DFT results

According to r2SCAN with semicore states, a Ga atom (bonded to 4 O at 1.80 to 1.90 Å) in Ga-Zn-O in the amorphous phase (Ga:Zn at. ratio 1:1) (defect-free quenched configuration #8) (remark: such values missed their lab check; a learned potential made the glass) has a C_Q(⁷¹Ga) of 22.6 MHz.

According to HSE06 on r2SCAN geometries, a Ga atom (bonded to 4 O; 2.11 Å from the defect) at an O vacancy holding one H (charge +1; as H on metal; the missing O was bonded to 3 Ga; nearest metals Ga at 1.8 Å, Ga at 2.1 Å, Ga at 2.9 Å, Ga at 3.1 Å and Ga at 3.7 Å) in Ga-Zn-O in the amorphous phase (Ga:Zn at. ratio 5:1) (remark: such values missed their lab check; a learned potential made the glass; includes a lasting rearrangement of the glass) has a C_Q(⁷¹Ga) of 32.6 MHz.

At the LAK on r2SCAN geometries level, a Ga atom (bonded to 4 O; to 5 O without the defect; 2.29 Å from the defect) at an O vacancy (charge 0; the missing O was bonded to 3 In and 1 Ga; nearest metals In at 2.0 Å, In at 2.1 Å, In at 2.1 Å, Ga at 2.3 Å and Ga at 4.0 Å) in In-Ga-O in the amorphous phase (In:Ga at. ratio 2:1) (remark: such values missed their lab check; a learned potential made the glass; it may ionize in a larger cell) shows a C_Q(⁷¹Ga) of 19.6 MHz.

At the LAK on r2SCAN geometries level, a Ga atom (bonded to 4 O; 3.68 Å from the defect) at an O vacancy (charge +2; the missing O was bonded to 1 Ga and 3 Zn; nearest metals Zn at 2.3 Å, Zn at 2.8 Å, Zn at 3.3 Å, Zn at 3.3 Å and Zn at 3.6 Å) in Ga-Zn-O in the amorphous phase (Ga:Zn at. ratio 1:2) (remark: such values missed their lab check; a learned potential made the glass; includes a lasting rearrangement of the glass) shows a C_Q(⁷¹Ga) of -20.8 MHz.

According to LAK on r2SCAN geometries, a Ga atom (bonded to 4 O; 3.90 Å from the defect) at an O vacancy (charge +2; the missing O was bonded to 2 In and 1 Zn; nearest metals In at 2.4 Å, Zn at 2.5 Å, In at 2.6 Å, In at 3.3 Å and In at 3.6 Å) in a-InGaZnO (In:Ga:Zn = 10:1:1) (remark: such values missed their lab check; a learned potential made the glass; the structure isn't a minimum in HSE06; includes a lasting rearrangement of the glass) has a C_Q(⁷¹Ga) of 20.1 MHz.

According to r2SCAN with semicore states, a Ga atom (bonded to 5 O at 1.90 to 2.03 Å) in In-Ga-O in the amorphous phase (In:Ga at. ratio 1:2) (defect-free quenched configuration #5) (remark: such values missed their lab check; a learned potential made the glass; the sign means little, as η is near 1) has a C_Q(⁷¹Ga) of 17.1 MHz.

According to r2SCAN with semicore states, a Ga atom (bonded to 4 O at 1.82 to 1.87 Å) in amorphous In-Ga-Zn oxide (In:Ga:Zn = 1:4:1) (defect-free, quenched sample 6) (remark: such values missed their lab check; a learned potential made the glass) has a C_Q(⁷¹Ga) of 18.2 MHz.

According to HSE06 on r2SCAN geometries, a Ga atom (bonded to 4 O; 3.25 Å from the defect) (the 2nd highest in coupling of 3 such) at interstitial H (charge -1; as a hydroxyl; nearest metals Ga at 2.4 Å, Zn at 2.4 Å, In at 2.7 Å, Ga at 3.0 Å and Ga at 3.0 Å) in a-InGaZnO (In:Ga:Zn = 1:3:2) (remark: such values missed their lab check; a learned potential made the glass; metals trap two of the electrons, and in HSE06 such forms are almost never as stable as charge +1) has a C_Q(⁷¹Ga) of 15.4 MHz.

According to LAK on r2SCAN geometries, a Ga atom (bonded to 5 O; 2.55 Å from the defect) at interstitial H (charge -1; as a hydroxyl; nearest metals In at 2.4 Å, Ga at 2.6 Å, In at 2.6 Å, In at 2.7 Å and In at 2.8 Å) in In-Ga-O in the amorphous phase (In:Ga at. ratio 3:1) (remark: such values missed their lab check; a learned potential made the glass; it may ionize in a larger cell; metals trap two of the electrons, and in HSE06 such forms are almost never as stable as charge +1) has a C_Q(⁷¹Ga) of 12.8 MHz.

At the r2SCAN with semicore states level, a Ga atom (bonded to 5 O at 1.90 to 2.02 Å) in glassy Ga₂O₃ (defect-free quenched configuration #6) (remark: such values missed their lab check; a learned potential made the glass; the sign means little, as η is near 1) shows a C_Q(⁷¹Ga) of -20.2 MHz.

At the LAK on r2SCAN geometries level, a Ga atom (bonded to 4 O; 2.63 Å from the defect) at interstitial H (charge +1; as a hydroxyl; nearest metals Ga at 2.6 Å, In at 2.7 Å, In at 2.8 Å, In at 2.9 Å and Zn at 3.3 Å) in a-InGaZnO (In:Ga:Zn = 5:1:6) (remark: such values missed their lab check; a learned potential made the glass) shows a C_Q(⁷¹Ga) of 15.7 MHz.

At the HSE06 on r2SCAN geometries level, a Ga atom (neighbours O at 1.90, 1.92, 1.93, 1.97 and 2.00 Å; nearest metal Zn at 2.96 Å; 3.78 Å from the defect) at an O vacancy (charge +2; the missing O was bonded to 2 Ga and 1 Zn; nearest metals Zn at 1.7 Å, Ga at 2.2 Å, Ga at 2.6 Å, Ga at 3.1 Å and Zn at 3.1 Å) in Ga-Zn-O in the amorphous phase (Ga:Zn at. ratio 2:1) (remark: such values missed their lab check; a learned potential made the glass; includes a lasting rearrangement of the glass) shows a C_Q(⁷¹Ga) of 17.7 MHz and an asymmetry parameter of the nuclear quadrupole interaction of 0.80.